DFT results

tetragonal CaPb₄Te₅ in No. 139; r²SCAN+rVV10; conduction-band effective mass: 0.23 m0
Na3ScBr6 in P-31c; r²SCAN+rVV10; conduction-band effective mass: 20.00 m0
hexagonal WSe₂ (tungsten(IV) selenide) in No. 187; r²SCAN+rVV10; conduction-band effective mass: 0.56 m0
rhombohedral S₂Sb₂Te in No. 166; r²SCAN+rVV10; conduction-band effective mass: 0.18 m0
triclinic Cu₂Mg₇O₉ in No. 2; r2SCAN meta-GGA; conduction-band effective mass: 7.20 m0
tetragonal CdCs₂SnTe₄ in No. 121; r²SCAN+rVV10; conduction-band effective mass: 0.42 m0
orthorhombic CaS₄Y₂ in No. 62; r2SCAN meta-GGA; conduction-band effective mass: 0.52 m0
NiCm6Si2S14 in P3; r2SCAN meta-GGA; conduction-band effective mass: 15.00 m0